Computed values

NaAlH4 (space group I41/a), neutral Na vacancy, 60-atom cell by GGA-PBEsol → net spin moment of the cell 0.999 μB, largest spin moment on one atom 0.052 μB
Cd3Se3TeZn (space group Pm, No. 6), In(Zn) defect, site fraction 1/4 by GGA-PBEsol → calculated widest gap near the Fermi level 0.511 eV, calculated gap between filled and empty levels 0.000 eV
TiS2 (space group I4/m), neutral Ti vacancy, 36-atom cell, S-rich by MS0 (remark: doubtful: it includes the strain energy of another functional's geometry) → formation energy 2.3 eV
Cu4MgSc2Y (space group R-3m, No. 166), Fe(Cu) defect (11-fold site), site fraction 1/16 by r²SCAN → lattice constant a 4.560 Å, lattice constant c 23.18 Å, mean distance from the doped site to its 11 nearest neighbours 2.938 Å, change in volume per atom -1.256 %